Computed values

ilmenite-type ZnMnO3 | r2SCAN+U | highest magnetic moment on any atom 2.65 μ_B | net magnetization 0.72 T | ferromagnetic stabilization energy relative to the lowest competing magnetic order 5 meV per magnetic atom
orthorhombic MoReB (space group Fmmm, No. 69) | r²SCAN | formation energy -0.31 eV per atom